| Compound | Symmetry | System | Method | Remark | Density of states within about 0.4 eV of the Fermi level [states/eV per atom] |
|---|---|---|---|---|---|
| α-SnO | P4/nmm | neutral Sn vacancy, 32-atom cell | PBE+D3(BJ) | - | 0.121 |
| SnGe₃ | R3m, #160 | In_Ge (next to 1 Ge and 3 Sn), substituted fraction x = 1/21 | r²SCAN | - | 0.131 |
| TaSi₄C₅ | P3m1, #156 | - | PBEsol | - | 0.217 |
| Cu2Sb | P4/nmm | - | WC | - | 0.282 |
| TaWSi4 | Cmmm | neutral Si-on-W antisite, 36-atom cell | PBE | - | 0.248 |
| SnGeCSi5 | P1 | Al substituting for Ge, 1 in 4 | r²SCAN | - | 0.110 |
| CdPd₆Li | P4/mmm, #123 | - | PBEsol | - | 0.835 |
| hcp Pt | P6₃/mmc, #194 | Ru_Pt, substituted fraction x = 1/36 | PBEsol | doubtful | 1.575 |